Computed values

clean W(100) surface, one impact of a neutral 15 eV He atom, incident along the normal, on a line that passes 0.55 Å from W at the top and 1.49 Å from W 1.5 Å below the top, slab at 0 K, depths below the host's highest atom, negative above it by r2SCAN molecular dynamics (remark: one trajectory, not a mean) → Ek(projectile) at t = 14.3 fs 12.42 eV, Ek(projectile) at t = 17 fs 13.19 eV, Ek(projectile) at t = 22 fs 13.95 eV, Ek(projectile) at t = 27 fs 14.14 eV, Ek(projectile) at t = 29.5 fs 14.18 eV, Ek(projectile) at t = 34.5 fs 14.22 eV